DFT results

According to r2SCAN+rVV10, one In atom adsorbed on the (0001) face of Ru whose fcc hollows are saturated with H (remark: this method missed its lab check on metal adatoms) has an E_ads (vs. isolated atom, negative = bound) of -2.562 eV.